tetragonal Ti₂TaAl in P4/mmm, no. 123 by r²SCAN -> atomic volume 16.9 Å³/atom